DFT results

HSE06 predicts that Cs2Te2O5 (Amm2) has a formation energy of -1.28 eV per atom.

r2SCAN predicts that YZrB4 (P6/mmm) has a volume of 11.1 Å³ per atom.

r2SCAN predicts that NaGaF4 (Cmc21) has a volume of 12.7 Å³ per atom.

r²SCAN+rVV10 gives BiAsTeS2 (R3m) a static dielectric constant of 105.5.

r²SCAN, of the electrons alone, at long wavelengths gives ScAlO3 (R-3) a refractive index of 1.960 and a birefringence of 0.050.

r2SCAN predicts that ZrNi2Ga5 (I4/mmm) has a phonon-limited resistivity at 300 K along the best direction in r2SCAN of 18.28 μΩ cm, a ratio of the highest to the lowest resistivity by direction in r2SCAN of 1.68, a phonon-limited resistivity at 77 K by Ziman's formula in r2SCAN of 3.51 μΩ cm, a rise of the phonon-limited resistivity with temperature at 300 K in r2SCAN of 0.358 % per K, a Drude lifetime of the electrons at 300 K in r2SCAN of 12.0 fs and a plasma energy in r2SCAN of 4.39 eV.

DD-r²SCANH with spin-orbit coupling gives BaPbS2 (P4/mmm) an excess of the least direct gap over the band gap by DD-r2SCANH of 0.00 eV.

phonons alone in r²SCAN, at 300 K predicts that Ti2NbB4 (Immm) has a mean free path of electrons at 300 K in r2SCAN of 12.4 nm.

r2SCAN predicts that Li5BCH2 (P-6m2) has a density of 1.10 g/cm³, an energy above competing phases of 31 meV/atom, a cohesive energy of 3.26 eV/atom and a states at Fermi level of 0.12 per eV per atom.

r2SCAN gives LiSrBr3 (P63/mmc) a volume of 32.3 Å³ per atom.

r2SCAN gives Zr5Sn3O (P63/mcm) a net magnetic moment of 0.00 μB per atom.

r²SCAN, for the best-conducting or the mean polarisation gives Ba2Po5Te (P4/mmm) an energy of the lowest plasmon for the best-conducting or the mean polarisation of 2.97 eV.